Simulation summary

1. 4H-SiC, Pt at the Si position, 4H polytype, charge -1, spin 3/2, on the hexagonal site of Si, about C3v symmetry, nucleus: Si with 4 C at 1.84 to 1.90 Å, 3.09 Å from the atom with the most spin, mean of 6 alike: DD-PBE0 on HSE06 geometries (remark: the isotropic part lacks core polarization) Fermi-contact hyperfine coupling a for silicon-29 -2.25 MHz, ²⁹Si anisotropic HFCC A_aniso (A∥ = A_iso + 2A_aniso) -0.28 MHz
2. quartz (SiO2) (P3221, trigonal), O self-interstitial adjacent to S at the O position, charge -1, spin 1/2, about C1 symmetry, nucleus: Si with 4 O at 1.64 to 1.77 Å and 1 S at 2.09 Å, 2.09 Å from the atom with the most spin: PBEsol on HSE06 geometries (remark: this charge is never the stable one; the isotropic part lacks core polarization) Fermi-contact hyperfine coupling a for silicon-29 14.1 MHz, ²⁹Si anisotropic HFCC A_aniso (A∥ = A_iso + 2A_aniso) -0.90 MHz
3. diamond cubic Si (Fd-3m, cubic), Mn at an interstitial site adjacent to a Ga substitutional, charge +1, spin 5/2, about C3v symmetry, nucleus: Si with 4 Si at 2.34 to 2.36 Å, 4.86 Å from the atom with the most spin, mean of 3 alike: DD-PBE0 on HSE06 geometries (remark: the isotropic part lacks core polarization) Fermi-contact hyperfine coupling a for silicon-29 -4.05 MHz, ²⁹Si anisotropic HFCC A_aniso (A∥ = A_iso + 2A_aniso) -0.95 MHz
4. beta-Si3N4 (P63/m), Ir on Si's site, charge -1, spin 1, about Cs symmetry, nucleus: Si with 4 N at 1.66 to 1.75 Å, 3.06 Å from the atom with the most spin, mean of 2 alike: PBEsol on HSE06 geometries (remark: the ground state is unsure; the isotropic part lacks core polarization) Fermi-contact hyperfine coupling a for silicon-29 -14.7 MHz, ²⁹Si anisotropic HFCC A_aniso (A∥ = A_iso + 2A_aniso) -0.76 MHz
5. hafnon (HfSiO4), O-site vacancy adjacent to La at the Hf position, charge +2, spin 1/2, about C1 symmetry, nucleus: Si with 4 O at 1.60 to 1.65 Å, 1.65 Å from the atom with the most spin: DD-PBE0 on HSE06 geometries (remark: the defect's images may have set the spin's place; the isotropic part lacks core polarization) Fermi-contact hyperfine coupling a for silicon-29 26.3 MHz, ²⁹Si anisotropic HFCC A_aniso (A∥ = A_iso + 2A_aniso) -0.91 MHz
6. sinoite (Si2N2O), Mn at the Si position, charge 0, spin 3/2, about C1 symmetry, nucleus: Si with 1 O at 1.62 Å and 3 N at 1.72 to 1.73 Å, 3.13 Å from the atom with the most spin: r2SCAN on HSE06 geometries (remark: the isotropic part lacks core polarization) Fermi-contact hyperfine coupling a for silicon-29 -9.13 MHz, ²⁹Si anisotropic HFCC A_aniso (A∥ = A_iso + 2A_aniso) -0.88 MHz